Simulation summary

InScO₃ [P6₃/mmc, hexagonal] by r²SCAN → elastic constant C11 275 GPa, elastic constant C12 177 GPa, elastic constant C13 96.8 GPa, elastic constant C33 262 GPa, elastic constant C44 69.9 GPa
Ba3CaRuO6 [R-3c] by r²SCAN → valence-band hole effective mass within the ab plane 7.8 m0, m_h* along c 1.8 m0
SrRbAs [P4/nmm, tetragonal] by r2SCAN+rVV10 → splitting of the top two valence bands 0.00 eV
Pt₃CaB [P6̄m2, hexagonal] by r²SCAN (remark: metallic, and in good metals electrons carry most of the heat) → electronic thermal conductivity at 300 K from the Wiedemann–Franz law (PBEsol) 92 W m⁻¹ K⁻¹, B/G 2.75, longitudinal sound velocity v_L 4.43 km/s, S-wave velocity V_S 2.19 km/s, average acoustic velocity 2.46 km/s, characteristic Debye temperature Θ 294 K, minimal lattice thermal conductivity (k_min) 0.79 W m⁻¹ K⁻¹
GaLaBr [P3̄m1, trigonal] by HSE06 → calculated E_gap 0.0 eV
Y₂SiBr₂ [R3̄m, rhombohedral] by r2SCAN+rVV10 → mean Bader charge on yttrium atoms 1.81 e, mean Bader charge on silicon atoms -2.10 e, mean Bader charge on bromine atoms -0.76 e
Sn₂InSc [P4/mmm, tetragonal] by r²SCAN → main component V_zz of the EFG tensor at Sc -0.11 ×10²¹ V/m², asymmetry parameter of the electric field gradient at Sc 0.00, magnitude of e²qQ/h at the Sc site 0.576 MHz, highest nuclear quadrupole resonance frequency of scandium 0.123 MHz, main component V_zz of the EFG tensor at In 6.66 ×10²¹ V/m², asymmetry parameter of the electric field gradient at In 0.00
Li3NdHo2Te6 [C2/m] by r2SCAN+rVV10 → Li–Te nearest-neighbor distance 2.98 Å, Ho–Te nearest-neighbor distance 3.06 Å, Nd–Te nearest-neighbor distance 3.14 Å
Ir₂KF₁₁ [I4/mcm, tetragonal] by r²SCAN → formation energy -1.9 eV/atom
Mg2ZrPt3 [P-3m1] by r²SCAN → mean Bader atomic volume of magnesium 5.3 Å3, mean Bader atomic volume of zirconium 12.3 Å3, mean Bader atomic volume of platinum 26.0 Å3
Zn₂₃Y₆ [Fm3̄m, cubic] by r²SCAN → position of the reflectivity dip 490 nm, reflectivity at the dip 56 %
Rb2CdPuO6 [Fm-3m] by r²SCAN → C_abs/V of a small sphere in water (400–700 nm) 11 μm²/μm³, C_abs/V of a small sphere in water (700–1350 nm) 7.8 μm²/μm³